First-principles data

| compound | symmetry | system | theory | remark | result |
|---|---|---|---|---|---|
| (017) Ru$_4$Si$_3$ surface | #62 | - | DFT-r2SCAN | - | r²SCAN adsorption energy of H -0.709 eV |
| (11$\bar{2}$0) Y$_6$MnBi$_2$ surface | #189 | - | DFT-r2SCAN | - | r²SCAN adsorption energy of H -1.07 eV; r²SCAN adsorption energy of S -4.05 eV; r²SCAN adsorption energy difference ΔE_H* − ΔE_S* 2.97 eV |
| (111) Ta$_2$C surface | #60 | - | DFT-r2SCAN | - | r²SCAN adsorption energy of H -1.29 eV; r²SCAN adsorption energy of Cl -3.00 eV; r²SCAN adsorption energy difference ΔE_H* − ΔE_Cl* 1.71 eV |
| (110) Hf$_2$MoPd surface | #225 | slab: large | DFT-r2SCAN | - | r²SCAN adsorption energy of H -1.12 eV; r²SCAN adsorption energy of S -3.10 eV; r²SCAN adsorption energy difference ΔE_H* − ΔE_S* 1.98 eV |
| (151) FeSiB surface | #63 | slab: large | DFT-r2SCAN | - | r²SCAN adsorption energy of H -0.26 eV; r²SCAN adsorption energy of N -0.72 eV; r²SCAN adsorption energy difference ΔE_H* − ΔE_N* 0.46 eV |
| (111) Zr$_4$Zn$_2$O surface | #227 | slab: large | DFT-r2SCAN | - | r²SCAN adsorption energy of H -1.36 eV |
| Nb$_6$RhAu | #200 | - | DFT-r2SCAN | −1.24 eV and −0.90 eV on other faces | r²SCAN adsorption energy of H -1.15 eV |
| (100) YZr$_3$N$_4$ surface | #221 | - | DFT-r2SCAN | - | r²SCAN adsorption energy of H -0.58 eV; r²SCAN adsorption energy of N -0.05 eV; r²SCAN adsorption energy difference ΔE_H* − ΔE_N* -0.54 eV |
| (010) perovskite SrIrO$_3$ surface | #62 | slab: large | DFT-r2SCAN | - | r²SCAN adsorption energy of H -1.10 eV |
| (100) spinel Co$_2$GeO$_4$ surface | - | - | DFT-r2SCAN | - | r²SCAN adsorption energy of H -0.61 eV |
| (001) ZrTaSi surface | #139 | slab: large | DFT-r2SCAN | - | r²SCAN adsorption energy of H -0.50 eV; r²SCAN adsorption energy of OH -1.714 eV; atomic hydrogen adsorption energy minus OH adsorption energy from the r²SCAN meta-GGA 1.21 eV |
| (100) BaPdGe$_3$ surface | #107 | - | DFT-r2SCAN | - | r²SCAN adsorption energy of H -0.20 eV; r²SCAN adsorption energy of CO -0.88 eV; atomic hydrogen adsorption energy minus CO adsorption energy from the r²SCAN meta-GGA 0.68 eV |